Relaxed structures from a DFT study of interstitial H near the interface of amorphous HfO2 on monolayer WS2

They can include metastable forms and reference structures, such as a clean host or a free molecule. Learned potentials proposed many of the starting structures, and made any amorphous part.

A periodic cell (H9Hf46O96S32W16, charge -1), relaxed in r2SCAN+rVV10:
199
Lattice="12.6808 0 0 0 10.9819 0 0 0 19.6542" pbc="T T T"
H 9.783 2.237 0.45
S 10.719 1.622 1.319
S 4.512 1.495 1.547
S 7.672 1.501 1.502
S 6.104 4.23 1.532
S 9.291 4.238 1.53
S 12.49 4.213 1.533
S 1.38 6.97 1.528
S 7.702 6.978 1.506
S 10.893 6.964 1.502
S 2.967 9.738 1.546
S 6.114 9.744 1.541
S 9.322 9.734 1.504
S 12.493 9.774 1.524
S 1.329 1.456 1.579
S 2.942 4.213 1.576
S 4.524 6.992 1.556
W 9.313 0.619 3.024
W 2.953 0.574 3.132
W 6.113 0.58 3.103
W 1.367 3.285 3.136
W 4.541 3.315 3.121
W 7.701 3.324 3.078
W 10.872 3.293 3.074
W 2.958 6.057 3.115
W 6.129 6.068 3.091
W 9.289 6.072 3.076
W 12.47 6.051 3.083
W 1.383 8.795 3.091
W 4.549 8.815 3.111
W 7.708 8.813 3.061
W 10.932 8.8 3.056
W 12.476 0.533 3.203
S 7.727 1.49 4.636
S 9.296 4.234 4.644
S 7.72 6.999 4.637
S 10.872 6.975 4.617
S 9.321 9.715 4.569
S 1.37 1.461 4.705
S 4.548 1.486 4.691
S 10.84 1.476 4.66
S 2.963 4.231 4.692
S 6.141 4.245 4.66
S 12.458 4.235 4.664
S 1.372 6.965 4.661
S 4.557 6.979 4.667
S 2.961 9.708 4.673
S 6.152 9.725 4.664
S 12.492 9.658 4.665
H 8.988 10.099 6.681
H 11.318 7.422 6.898
H 8.969 3.384 7.159
O 2.505 2.047 7.285
O 11.872 10.654 7.311
O 12.041 2.56 7.386
H 6.274 5.404 7.419
O 12.143 7.494 7.398
O 9.121 10.751 7.38
Hf 10.687 1.192 7.533
O 1.571 4.738 7.643
O 6.684 6.273 7.566
O 3.629 6.585 7.649
O 5.312 3.842 7.801
O 4.292 9.755 7.846
O 8.908 2.805 7.94
O 1.892 9.744 7.992
Hf 3.086 0.491 8.339
O 5.154 1.06 8.281
Hf 3.575 4.69 8.274
Hf 1.026 2.83 8.379
O 10.998 4.959 8.374
Hf 12.637 9.27 8.427
O 7.544 8.936 8.501
Hf 0.087 5.799 8.585
Hf 6.573 2.563 8.669
Hf 3.242 8.18 8.661
Hf 5.963 10.173 8.865
O 1.291 7.475 9.099
O 7.477 0.648 9.269
O 1.032 1.077 9.318
Hf 7.18 7 9.277
O 10.422 0.713 9.444
O 9.096 6.405 9.44
O 10.688 8.823 9.439
Hf 9.081 10.031 9.415
O 2.972 3.175 9.615
O 7.445 4.392 9.579
Hf 9.582 4.374 9.627
O 5.278 8.044 9.601
O 0.589 4.234 9.943
O 3.681 5.535 10.165
O 3.157 0.152 10.342
O 0.432 9.67 10.386
O 5.929 2.514 10.537
O 12.163 6.518 10.465
O 11.103 3.171 10.599
O 3.047 8.263 10.8
O 5.774 10.535 10.802
O 8.42 8.507 10.872
O 8.536 2.632 11.022
Hf 10.19 7.327 10.96
O 6.489 6.2 11.126
Hf 1.155 0.493 11.212
Hf 0.865 7.899 11.203
Hf 10.288 1.543 11.325
Hf 4.603 6.927 11.329
O 8.854 10.899 11.332
Hf 7.083 1.039 11.442
O 10.229 5.313 11.405
Hf 2.91 3.985 11.455
Hf 6.823 4.136 11.572
Hf 12.173 4.653 11.657
Hf 4.019 10.144 11.874
O 1.493 5.432 11.988
O 1.775 2.278 12.113
O 12.024 0.736 12.207
O 11.62 8.232 12.152
O 4.859 4.248 12.289
O 5.234 8.569 12.51
O 2.059 10.214 12.516
Hf 8.237 9.265 12.781
O 9.261 7.364 13.013
O 4.519 0.588 13.075
O 6.835 2.412 13.054
O 8.18 4.654 13.052
O 1.498 7.863 13.065
O 3.744 6.532 13.175
O 7.12 10.852 13.205
O 9.789 1.673 13.309
O 12.296 3.56 13.387
O 9.936 9.8 13.535
O 2.77 4.008 13.699
O 12.179 6.131 13.678
Hf 1.778 6.052 14.02
Hf 11.164 0.333 14.146
Hf 11.041 7.915 14.085
Hf 1.32 2.574 14.16
O 6.013 5.932 14.215
Hf 8.52 2.992 14.296
Hf 8.047 6.26 14.417
Hf 5.024 7.73 14.362
O 7.181 8.29 14.425
Hf 1.597 9.427 14.411
Hf 5.879 0.859 14.472
Hf 4.629 4.45 14.466
O 12.239 9.562 14.569
O 1.71 0.52 14.689
O 3.549 9.069 14.866
O 4.775 2.482 15.146
Hf 11.555 4.757 15.194
O 9.988 6.143 15.158
O 0.932 4.54 15.349
O 12.431 1.738 15.351
O 1.354 7.509 15.411
O 10.175 3.245 15.471
O 7.803 4.502 15.53
O 3.427 5.798 15.505
O 7.509 1.765 15.551
O 5.694 10.264 15.69
O 10.167 0.509 15.811
O 9.917 8.677 15.891
O 2.257 2.576 16.128
O 11.979 6.518 16.445
O 5.236 7.764 16.391
O 7.847 6.898 16.5
O 5.285 4.479 16.615
Hf 7.074 8.854 16.627
Hf 1.279 0.699 16.736
O 1.639 9.649 16.67
Hf 3.893 9.487 16.877
Hf 11.214 2.062 17.034
Hf 4.225 2.446 17.116
Hf 10.163 7.087 17.137
O 11.814 4.059 17.176
O 8.066 10.495 17.16
O 3.339 0.511 17.314
Hf 1.218 3.964 17.32
Hf 0.821 7.707 17.281
O 12.064 0.097 17.401
Hf 7.202 5.038 17.355
Hf 10.25 10.155 17.369
Hf 7.728 1.52 17.517
Hf 3.802 5.968 17.477
O 3.058 7.89 17.826
O 5.79 1.554 17.929
O 1.622 5.901 17.874
O 11.594 8.445 17.948
O 0.532 2.188 18.02
O 7.849 3.4 18.145
O 3.242 3.978 18.07
O 9.737 1.219 18.177
O 5.646 9.391 18.171
O 9.16 5.637 18.251
O 8.94 8.49 18.271
O 5.669 6.043 18.537
H 5.84 10.227 18.619
H 9.532 4.876 18.714
H 5.822 6.763 19.161
H 8.834 8.352 19.22

A periodic cell (H9Hf46O96S32W16, net moment 1 μB), relaxed in r2SCAN+rVV10:
199
Lattice="12.6808 0 0 0 10.9819 0 0 0 19.6542" pbc="T T T"
H 0.741 4.727 0.39
S 12.521 4.213 1.368
S 1.329 1.423 1.507
S 4.488 1.439 1.525
S 7.651 1.435 1.515
S 10.835 1.458 1.548
S 9.266 4.147 1.533
S 2.932 4.177 1.534
S 6.075 4.172 1.517
S 1.35 6.939 1.49
S 4.484 6.941 1.533
S 7.655 6.915 1.493
S 10.829 6.911 1.462
S 2.927 9.687 1.509
S 6.07 9.684 1.531
S 9.25 9.697 1.502
S 12.439 9.688 1.473
W 9.249 6 3.048
W 12.434 6.005 3.022
W 10.855 8.745 3.02
W 2.904 0.524 3.088
W 6.071 0.522 3.092
W 9.236 0.52 3.08
W 12.423 0.514 3.072
W 1.327 3.264 3.062
W 4.5 3.262 3.097
W 7.655 3.265 3.083
W 2.913 6.013 3.084
W 6.077 6.01 3.074
W 7.658 8.748 3.056
W 1.333 8.758 3.052
W 4.495 8.762 3.091
W 10.804 3.253 3.156
S 1.304 1.431 4.634
S 6.08 4.191 4.649
S 12.429 4.202 4.617
S 1.313 6.924 4.622
S 4.5 6.926 4.648
S 7.673 6.926 4.62
S 10.838 6.918 4.579
S 9.264 9.628 4.579
S 12.426 9.643 4.598
S 2.898 9.667 4.645
S 4.486 1.433 4.663
S 7.653 1.435 4.654
S 10.812 1.399 4.668
S 2.906 4.18 4.654
S 9.221 4.2 4.668
S 6.091 9.664 4.653
H 9.002 10.092 6.701
H 11.235 7.413 7.003
O 2.476 2.012 7.231
H 9.002 3.39 7.171
O 12.048 2.562 7.34
O 11.884 10.641 7.285
H 6.283 5.407 7.433
O 12.117 7.491 7.385
O 9.133 10.771 7.373
Hf 10.711 1.18 7.565
O 1.582 4.743 7.622
O 6.692 6.281 7.559
O 3.63 6.603 7.63
O 5.315 3.854 7.789
O 4.296 9.766 7.831
O 8.93 2.794 7.938
O 1.894 9.751 7.98
Hf 3.086 0.496 8.329
O 5.156 1.07 8.27
Hf 1.032 2.832 8.347
Hf 3.585 4.711 8.274
O 11.001 4.962 8.36
Hf 12.639 9.264 8.425
O 7.551 8.95 8.49
Hf 0.093 5.797 8.58
Hf 6.575 2.57 8.669
Hf 3.245 8.193 8.653
Hf 5.965 10.183 8.861
O 1.288 7.484 9.077
O 7.484 0.657 9.265
O 1.025 1.091 9.308
Hf 7.187 7.015 9.272
O 9.099 6.409 9.436
O 10.688 8.823 9.426
Hf 9.084 10.036 9.423
O 10.454 0.699 9.463
O 2.973 3.175 9.583
O 7.455 4.389 9.57
Hf 9.589 4.377 9.625
O 5.282 8.058 9.592
O 0.591 4.236 9.923
O 3.685 5.541 10.157
O 3.153 0.159 10.334
O 0.432 9.675 10.377
O 5.931 2.522 10.534
O 12.169 6.522 10.457
O 11.109 3.17 10.591
O 3.047 8.265 10.789
O 5.776 10.549 10.795
O 8.425 8.516 10.865
O 8.543 2.637 11.026
Hf 10.196 7.329 10.957
O 6.492 6.208 11.112
Hf 1.152 0.501 11.203
Hf 0.869 7.904 11.195
Hf 10.296 1.551 11.34
Hf 4.606 6.937 11.324
O 8.861 10.908 11.333
Hf 7.088 1.049 11.442
Hf 2.915 3.981 11.44
O 10.236 5.315 11.398
Hf 6.83 4.146 11.568
Hf 12.181 4.654 11.649
Hf 4.023 10.159 11.87
O 1.502 5.432 11.973
O 1.776 2.287 12.098
O 11.624 8.241 12.147
O 12.031 0.742 12.222
O 4.864 4.261 12.279
O 5.236 8.58 12.499
O 2.062 10.225 12.508
Hf 8.25 9.278 12.778
O 9.269 7.375 13.007
O 4.527 0.603 13.069
O 6.842 2.424 13.055
O 8.184 4.665 13.05
O 1.499 7.871 13.056
O 3.751 6.544 13.173
O 7.127 10.861 13.2
O 9.797 1.681 13.322
O 12.293 3.561 13.38
O 9.945 9.813 13.543
O 2.777 4.01 13.683
O 12.184 6.135 13.664
Hf 1.786 6.059 14.005
Hf 1.322 2.581 14.149
Hf 11.051 7.923 14.08
Hf 11.172 0.345 14.162
O 6.017 5.945 14.213
Hf 8.528 3.006 14.3
Hf 8.052 6.272 14.411
Hf 5.034 7.747 14.354
O 7.188 8.304 14.417
Hf 1.604 9.438 14.401
Hf 5.891 0.875 14.466
Hf 4.634 4.458 14.453
O 12.245 9.568 14.579
O 1.708 0.53 14.683
O 3.559 9.089 14.856
O 4.79 2.498 15.146
Hf 11.559 4.767 15.186
O 9.992 6.157 15.152
O 0.936 4.548 15.328
O 12.44 1.754 15.369
O 1.379 7.518 15.4
O 10.18 3.259 15.485
O 7.81 4.517 15.531
O 3.424 5.791 15.5
O 7.52 1.777 15.555
O 5.711 10.279 15.686
O 10.179 0.528 15.837
O 9.912 8.702 15.903
O 2.274 2.584 16.115
O 11.984 6.55 16.415
O 5.244 7.778 16.385
O 7.853 6.918 16.497
O 5.292 4.493 16.621
Hf 7.088 8.88 16.611
Hf 1.284 0.714 16.733
O 1.645 9.663 16.664
Hf 3.9 9.499 16.867
Hf 11.22 2.085 17.059
Hf 4.239 2.456 17.112
Hf 10.167 7.1 17.127
O 11.832 4.087 17.179
O 8.077 10.514 17.193
O 3.347 0.523 17.313
Hf 1.238 3.977 17.291
Hf 7.201 5.06 17.35
Hf 0.828 7.722 17.262
O 12.072 0.121 17.434
Hf 10.257 10.172 17.383
Hf 7.747 1.548 17.524
Hf 3.812 5.982 17.463
O 3.067 7.904 17.824
O 5.802 1.561 17.937
O 1.623 5.915 17.871
O 0.556 2.216 18.03
O 11.603 8.452 17.955
O 3.251 3.99 18.069
O 9.746 1.27 18.217
O 7.829 3.429 18.168
O 5.656 9.415 18.164
O 9.172 5.649 18.252
O 8.95 8.493 18.279
O 5.674 6.087 18.538
H 5.852 10.28 18.557
H 9.542 4.859 18.663
H 5.837 6.899 19.034
H 8.822 8.308 19.215

A periodic cell (H9Hf46O96S32W16, net moment 1 μB), relaxed in r2SCAN+rVV10:
199
Lattice="12.6808 0 0 0 10.9819 0 0 0 19.6542" pbc="T T T"
S 7.676 1.431 1.43
S 1.402 1.408 1.516
S 4.544 1.417 1.53
S 10.903 1.39 1.538
S 2.973 4.148 1.548
S 9.329 4.129 1.498
S 12.5 4.13 1.508
S 6.128 4.153 1.509
S 1.412 6.884 1.502
S 4.545 6.921 1.542
S 7.723 6.901 1.48
S 10.913 6.863 1.453
S 12.537 9.64 1.47
S 3.004 9.657 1.511
S 6.147 9.667 1.526
S 9.352 9.682 1.495
W 9.313 5.98 3.034
W 7.741 8.732 3.042
W 10.968 8.688 3.013
W 2.966 0.496 3.094
W 6.16 0.522 3.08
W 12.522 0.453 3.068
W 9.201 0.559 3.052
W 1.389 3.228 3.102
W 4.56 3.242 3.097
W 7.721 3.223 3.053
W 10.907 3.238 3.08
W 2.98 5.982 3.096
W 6.151 5.992 3.067
W 12.489 5.974 3.054
W 1.415 8.718 3.055
W 4.574 8.747 3.091
S 9.359 9.637 4.546
S 1.368 1.388 4.649
S 10.867 1.375 4.622
S 6.163 4.167 4.632
S 9.31 4.162 4.622
S 12.48 4.163 4.642
S 1.39 6.895 4.637
S 4.582 6.906 4.645
S 7.749 6.912 4.609
S 10.889 6.885 4.591
S 2.98 9.636 4.649
S 12.513 9.604 4.599
S 6.18 9.652 4.643
S 4.561 1.408 4.657
S 7.692 1.447 4.686
S 2.984 4.156 4.671
H 8.991 10.09 6.673
H 11.311 7.42 6.894
H 8.966 3.384 7.162
O 2.466 2.028 7.254
O 11.874 10.646 7.298
O 12.023 2.567 7.375
H 6.27 5.407 7.41
O 12.137 7.495 7.393
O 9.12 10.745 7.372
Hf 10.686 1.179 7.525
O 1.557 4.744 7.632
O 6.673 6.279 7.567
O 3.611 6.605 7.624
O 5.304 3.856 7.795
O 4.28 9.768 7.846
O 8.905 2.807 7.944
O 1.882 9.752 8.002
Hf 3.567 4.713 8.249
Hf 3.073 0.501 8.335
O 5.142 1.071 8.282
Hf 1.013 2.835 8.356
O 11.003 4.956 8.39
Hf 12.627 9.271 8.429
O 7.533 8.946 8.502
Hf 0.084 5.808 8.584
Hf 6.561 2.57 8.657
Hf 3.231 8.19 8.656
Hf 5.953 10.185 8.86
O 1.278 7.482 9.102
O 7.473 0.655 9.272
O 1.013 1.093 9.316
Hf 7.17 7.015 9.269
O 10.42 0.721 9.447
O 9.082 6.402 9.444
O 10.677 8.825 9.443
Hf 9.073 10.039 9.414
O 2.974 3.181 9.583
O 7.44 4.381 9.581
Hf 9.574 4.372 9.628
O 5.262 8.051 9.597
O 0.617 4.244 9.962
O 3.641 5.563 10.14
O 3.138 0.175 10.345
O 0.416 9.677 10.395
O 5.927 2.516 10.536
O 12.144 6.526 10.464
O 11.106 3.171 10.609
O 3.031 8.279 10.801
O 5.764 10.544 10.799
O 8.407 8.516 10.873
O 8.536 2.634 11.045
Hf 10.174 7.332 10.957
O 6.472 6.203 11.113
Hf 1.141 0.504 11.203
Hf 0.854 7.9 11.202
Hf 10.279 1.547 11.335
Hf 4.588 6.934 11.317
O 8.852 10.903 11.34
Hf 7.075 1.044 11.44
Hf 2.852 4.012 11.405
O 10.217 5.315 11.409
Hf 6.801 4.144 11.561
Hf 12.157 4.667 11.652
Hf 4.009 10.158 11.866
O 1.463 5.485 11.984
O 1.727 2.312 12.1
O 12.016 0.737 12.236
O 11.601 8.239 12.168
O 4.82 4.268 12.258
O 5.215 8.576 12.502
O 2.052 10.246 12.523
Hf 8.225 9.276 12.78
O 8.16 4.658 13.046
O 9.246 7.377 13.016
O 4.515 0.586 13.087
O 6.82 2.42 13.068
O 1.477 7.901 13.072
O 3.72 6.55 13.166
O 7.115 10.865 13.21
O 9.779 1.664 13.343
O 12.254 3.574 13.41
O 9.921 9.812 13.57
O 2.727 4.039 13.676
O 12.156 6.148 13.666
Hf 1.765 6.089 14.013
Hf 11.156 0.329 14.147
Hf 1.289 2.617 14.139
Hf 11.027 7.923 14.089
O 5.986 5.943 14.194
Hf 8.491 2.998 14.301
Hf 4.596 4.47 14.419
Hf 8.015 6.263 14.394
Hf 4.999 7.746 14.351
O 7.151 8.297 14.409
Hf 1.591 9.463 14.405
Hf 5.875 0.881 14.475
O 12.225 9.562 14.611
O 1.713 0.577 14.671
O 3.541 9.113 14.873
O 4.772 2.52 15.121
Hf 11.529 4.797 15.177
O 9.949 6.154 15.153
O 0.904 4.588 15.348
O 12.433 1.72 15.422
O 1.375 7.553 15.414
O 10.169 3.247 15.49
O 7.78 4.504 15.524
O 3.412 5.826 15.489
O 7.522 1.764 15.589
O 5.71 10.288 15.706
O 10.299 0.453 15.913
O 9.738 8.72 15.936
O 2.26 2.645 16.115
O 11.926 6.646 16.359
O 5.225 7.786 16.381
O 7.809 6.89 16.475
O 5.256 4.5 16.605
Hf 7.078 8.861 16.611
Hf 1.358 0.784 16.7
O 1.591 9.728 16.669
Hf 3.91 9.533 16.874
Hf 11.174 2.157 17.047
Hf 4.236 2.557 17.097
Hf 10.09 7.104 17.125
O 11.787 4.145 17.177
O 3.354 0.57 17.261
Hf 1.201 4.034 17.312
Hf 7.166 5.065 17.347
Hf 0.774 7.773 17.252
O 8.025 10.536 17.253
Hf 10.09 10.152 17.436
Hf 3.778 6.042 17.456
Hf 7.686 1.578 17.581
O 12.061 0.125 17.704
O 1.56 5.979 17.844
O 3.029 7.952 17.801
O 5.743 1.637 17.947
O 11.481 8.503 17.94
O 0.518 2.236 17.993
O 3.204 4.067 18.058
O 9.718 1.304 18.194
O 7.819 3.451 18.173
O 5.641 9.371 18.168
O 9.121 5.663 18.253
O 8.807 8.459 18.273
O 5.64 6.08 18.515
H 12.29 0.202 18.644
H 5.863 10.151 18.694
H 9.478 4.919 18.754
H 5.802 6.808 19.128
H 8.659 8.307 19.215

A periodic cell (H9Hf46O96S32W16, charge -1), relaxed in r2SCAN+rVV10:
199
Lattice="12.6808 0 0 0 10.9819 0 0 0 19.6542" pbc="T T T"
S 7.531 1.319 1.329
S 4.394 1.313 1.55
S 9.162 4.042 1.532
S 12.329 4.035 1.545
S 5.997 4.05 1.525
S 1.238 6.798 1.521
S 4.386 6.825 1.524
S 7.582 6.84 1.495
S 10.756 6.793 1.486
S 2.829 9.564 1.529
S 5.987 9.592 1.547
S 12.366 9.555 1.518
S 1.218 1.306 1.593
S 10.73 1.289 1.597
S 2.803 4.045 1.551
S 9.191 9.621 1.564
W 12.357 0.348 3.13
W 2.808 0.388 3.123
W 6.077 0.476 3.092
W 8.959 0.533 3.095
W 7.57 3.02 3.071
W 1.228 3.146 3.14
W 4.403 3.15 3.098
W 10.741 3.15 3.12
W 2.826 5.886 3.092
W 6.005 5.925 3.062
W 9.149 5.921 3.062
W 12.324 5.886 3.083
W 1.253 8.627 3.086
W 4.396 8.647 3.095
W 10.813 8.603 3.067
W 7.574 8.653 3.071
S 6.02 4.074 4.617
S 9.12 4.074 4.643
S 4.427 6.807 4.642
S 7.58 6.836 4.626
S 10.729 6.796 4.641
S 9.178 9.581 4.577
S 1.222 1.301 4.695
S 4.42 1.319 4.66
S 10.691 1.287 4.67
S 2.844 4.072 4.679
S 12.316 4.082 4.675
S 1.244 6.793 4.65
S 2.828 9.532 4.672
S 12.361 9.502 4.652
S 6.004 9.58 4.652
S 7.514 1.363 4.831
H 8.967 10.118 6.657
H 11.374 7.46 6.857
H 8.973 3.402 7.134
O 2.5 2.086 7.269
O 11.94 10.704 7.313
O 12.041 2.602 7.394
H 6.282 5.446 7.393
O 12.177 7.54 7.394
O 9.181 10.731 7.377
Hf 10.709 1.207 7.48
O 1.59 4.78 7.642
O 6.683 6.314 7.57
O 3.641 6.635 7.659
O 5.329 3.894 7.809
O 4.314 9.812 7.837
O 8.931 2.856 7.942
O 1.92 9.797 8.008
Hf 3.111 0.55 8.332
O 5.172 1.114 8.287
Hf 3.595 4.739 8.276
Hf 1.032 2.875 8.363
O 11.041 5.006 8.374
Hf 12.666 9.314 8.433
O 7.567 8.976 8.5
Hf 6.602 2.609 8.638
Hf 0.121 5.854 8.579
Hf 3.266 8.239 8.654
Hf 5.989 10.221 8.847
O 1.317 7.526 9.108
O 7.503 0.688 9.256
O 1.06 1.133 9.322
Hf 7.207 7.042 9.261
O 10.434 0.759 9.418
O 9.127 6.449 9.428
O 10.723 8.865 9.447
Hf 9.109 10.07 9.401
O 3.003 3.223 9.616
O 7.477 4.439 9.57
Hf 9.611 4.416 9.603
O 5.305 8.099 9.589
O 0.635 4.281 9.955
O 3.691 5.592 10.17
O 3.185 0.211 10.345
O 0.468 9.718 10.398
O 5.969 2.56 10.522
O 12.195 6.558 10.467
O 11.136 3.214 10.589
O 3.077 8.327 10.796
O 5.802 10.574 10.792
Hf 10.22 7.37 10.947
O 8.45 8.548 10.873
O 8.561 2.678 11.018
O 6.513 6.244 11.108
Hf 1.194 0.549 11.205
Hf 0.902 7.941 11.206
Hf 10.3 1.589 11.293
Hf 4.638 6.991 11.305
O 8.872 10.946 11.325
Hf 7.101 1.083 11.425
Hf 2.923 4.049 11.446
O 10.26 5.356 11.397
Hf 6.851 4.186 11.554
Hf 12.198 4.692 11.643
Hf 4.051 10.197 11.87
O 1.497 5.507 12.003
O 1.793 2.342 12.12
O 11.659 8.268 12.146
O 12.045 0.796 12.183
O 4.883 4.27 12.277
O 5.258 8.617 12.52
O 2.097 10.279 12.524
Hf 8.255 9.317 12.771
O 8.215 4.702 13.039
O 9.298 7.414 13.014
O 4.562 0.636 13.075
O 6.866 2.46 13.06
O 3.775 6.563 13.132
O 1.541 7.931 13.079
O 7.151 10.908 13.204
O 9.829 1.753 13.305
O 12.344 3.655 13.423
O 9.963 9.863 13.511
O 2.784 4.087 13.709
O 12.218 6.212 13.768
Hf 1.809 6.124 14.022
Hf 11.213 0.4 14.094
Hf 11.056 8.006 14.069
Hf 1.342 2.647 14.162
O 6.076 5.984 14.161
Hf 8.519 3.038 14.278
Hf 4.666 4.524 14.436
Hf 8.105 6.313 14.415
Hf 5.031 7.745 14.356
O 7.218 8.334 14.428
Hf 1.623 9.504 14.413
Hf 5.917 0.919 14.476
O 12.27 9.656 14.539
O 1.747 0.599 14.676
O 3.557 9.085 14.88
O 4.798 2.553 15.129
O 10.082 6.251 15.197
Hf 11.637 4.856 15.263
O 12.441 1.769 15.36
O 1 4.657 15.406
O 1.249 7.573 15.43
O 10.216 3.37 15.451
O 7.891 4.571 15.51
O 3.502 5.955 15.458
O 7.541 1.814 15.591
O 5.727 10.303 15.677
O 10.196 0.514 15.778
O 10.009 8.73 15.891
O 2.244 2.655 16.123
O 5.275 7.785 16.388
O 5.378 4.599 16.526
O 7.921 6.954 16.511
Hf 7.111 8.886 16.605
Hf 1.3 0.768 16.72
O 1.631 9.747 16.656
O 12.018 6.347 16.774
Hf 10.996 2.112 16.924
Hf 3.955 9.582 16.858
Hf 4.229 2.512 17.087
O 8.12 10.51 17.113
O 3.403 0.56 17.195
Hf 10.217 7.151 17.181
O 12.025 3.797 17.296
Hf 7.276 5.07 17.344
Hf 0.894 7.774 17.317
Hf 1.351 4.096 17.373
Hf 3.938 6.11 17.444
Hf 10.3 10.218 17.376
O 12.1 0.411 17.541
Hf 7.671 1.507 17.598
O 3.084 8.009 17.802
O 1.777 5.988 17.878
O 11.698 8.602 17.86
O 5.744 1.647 17.959
O 3.39 4.124 17.998
O 7.942 3.403 18.054
O 5.696 9.402 18.148
O 9.698 1.222 18.183
O 9.218 5.665 18.247
O 1.347 2.199 18.343
O 9.069 8.571 18.311
O 5.778 6.075 18.527
H 9.57 4.977 18.828
H 5.891 10.101 18.787
H 1.015 1.947 19.22
H 5.958 6.653 19.279
H 8.979 8.577 19.276
